## Zr₂TiPd₄Sb₄ (I4̄2m, no. 121)
DFT-r2SCAN results
computed lowest direct bandgap: 0.94 eV
computed Eg (with SOC): 0.65 eV

## KLa₂PtO₅ (P4/mbm, no. 127)
DFT-HSE06 results
highest Pt on-site moment magnitude within atom-centered spheres: 0.45 μ_B

## PuCI (C2/m, no. 12)
r2SCAN+rVV10 results
remark: One compound that might be among its lowest competing phases, Pu7C3I10 (structure by analogy, space group P-1, with 40 atoms in its primitive cell), went uncalculated, so the energy above the hull may be too low
energy above the hull (EAH): 0.0 meV per atom

## Pd₂HfAl (P6₃/mmc, no. 194)
DFT-r2SCAN results
formation enthalpy: -0.84 eV atom⁻¹

## C₂H₁₂F₅N₆Sb (C2/m, no. 12)
r2SCAN+rVV10 results
avg. Bader charge (Sb): 2.19 e
avg. Bader charge (C): 1.85 e
avg. Bader charge (N): -1.33 e
avg. Bader charge (H): 0.50 e
avg. Bader charge (F): -0.79 e

## Sc₃PtC (Imma, no. 74)
DFT-r2SCAN results
K0: 121 GPa

## Hf₂NiB₂ (Cmmm, no. 65)
DFT-r2SCAN results
partial DOS of Hf 5d states at EF per eV and Hf atom: 0.53
partial DOS of Ni 3d states at EF per eV and Ni atom: 0.63
partial DOS of B 2p states at EF per eV and B atom: 0.10

## Au₇P₁₀I (P3̄1m, no. 162)
DFT-r2SCAN results
shear modulus G: 40.8 GPa
tensile modulus: 107 GPa
Poisson ratio: 0.31
density: 8.03 g/cm3
incompressibility K: 89.8 GPa
universal anisotropy: 1.9

## Hf₂Pd₂Cu₂InGa (P4̄m2, no. 115)
DFT-r2SCAN results
N(EF) including spin-orbit coupling: 0.35 per eV per atom

## C₁₄H₈Ag₂N₈ (P1̄, no. 2)
r2SCAN+rVV10 results
K0: 23 GPa

## (C₃H₆O)(Br₂) (C2/c, no. 15)
r2SCAN+rVV10 results
electron density-of-states effective mass: 9.2 m_e
conduction band effective density of states Nc at 300 K: 6.9e+20 per cm³
energy difference between the first and second conduction bands: 0.35 eV
hole mass: 2.2 m_e
density-of-states mass md* for holes: 5.3 m_e
300 K effective density of valence-band states NV: 3e+20 per cm³

## ZrV₂Ga₄ (I4/mmm, no. 139)
DFT-r2SCAN results
logarithmic derivative of the magnetic moment with respect to volume: 2.75
incompressibility K: 124 GPa